[r2SCAN] BaTe₂ in I4/mcm, +2% (001) biaxial strain, out-of-plane dimension fixed: lowest zone-centre optic mode frequency (negative when imaginary) = 25.00 1/cm
[PBEsol] ordered MoS₁.₅Se₀.₅, free-standing 2D crystal (remark: doubtful): CBM depth below vacuum = 3.84 eV
[PBE] NbTiCN in R3m: DOS near E_F (about ±0.2 eV) = 0.355 states/eV per atom, average v_F = 6.146 10⁵ m/s
[PBEsol] defect chalcopyrite In₂CdTe₄: lowest zone-centre optic mode frequency (negative when imaginary) = 45.19 1/cm
[r2SCAN] TaK₂SbO₆ in P4/mmm: effective mass of electrons = 0.25 m_0
[PBE0] ScGe₂SbTe₅ in P3m1, uniaxial ε_[112̄0] = +1%, ε_⊥ = 0: computed minimum direct energy gap = 1.270 eV
[PBEsol] TiZrO4 in Cmmm, on the lattice of HfZrO4 (remark: doubtful): effective mass of electrons = 1.06 m_0
[SevenNet-l3i5 (machine-learned potential)] GaAlNP in Pmc21, +0.75% biaxial strain in the (001) plane: average volume per atom = 15.4 Å³/atom